PtSi (platinum monosilicide) [#221], under 12 GPa pressure by PET-MAD-S 1.6 (machine-learned potential) -> enthalpy relative to the Pnma structure 479.4 meV/atom